{"formula": "amorphous HfO₂ after 10.0 per nm² O-to-2 F replacements on the bare surface", "case": "recoil ejection of HfF from the surface, kick along the outward surface normal applied to HfF as a unit, bridging ligands included, 3 Hf-O, 2 Hf-F and 1 F-Hf surface bonds, Hf 3.39 Å beneath the topmost atom, 1.19 nm² supercell, T = 0 K", "xc": "DFT-r2SCAN", "remark": "not checked against measurements; a learned potential made the glass", "E_removal (neutral HfF to infinite separation, unrelaxed) [eV]": 20.65}
{"formula": "H-covered Si(110) (one H on each first-layer Si) after incorporating 2.4 HCl units per nm² of surface", "case": "recoil ejection of Cl from the surface, Cl atom 1.01 Å below the topmost atom, with 1 Cl-Si bond to the surface, recoil along the outward surface normal, 1.25 nm² cell, 0 K", "xc": "DFT-r2SCAN", "remark": "this method missed its lab check on differences between elements' cohesive energies", "rigid dissociation energy for loss of neutral Cl (no atoms relaxed) [eV]": 4.57}
{"formula": "clean Mo(110) surface after addition of 1.2 H/nm²", "case": "recoil ejection of Mo from the surface, outward normal kick, Mo site with 10 Mo-Mo and 1 Mo-H bonds to the surface, 1.11 Å down from the uppermost atom, 0.84 nm² surface cell at 0 K", "xc": "PBEsol on r²SCAN geometries", "remark": "the same calculation in r2SCAN missed its lab check on differences between elements' cohesive energies", "rigid dissociation energy for loss of neutral Mo (no atoms relaxed) [eV]": 9.02}